Computed values

cyclo[CH2CH2CH2CH2CH2] adsorbed on Al/Cu-terminated θ-CuAl2(101) by rev-vdW-DF2 → max. C-C bond length (adsorbate) 1.55 Å